1. bare, unpassivated (0001) surface of the α polymorph of Al2O3, surface O atom (bonded to 3 Al, and to Si of the adsorbate; 0.1 Å above the adsorbate-free surface's top heavy atom) beside intact adsorbed SiF2, areal coverage of 0.73 per square nanometer: PBEsol ΔSCF on r2SCAN+rVV10 geometries (remark: its lab check passed, but had no case like this; partly dissociated, with a bond stretched by over 18%; at best metastable, as a reacted form is lower) BE(O 1s) relative to E_vac of the surface prior to adsorption (single-line experimental calibration) 536.96 eV, O 1s core-level shift with respect to the substrate line 1.50 eV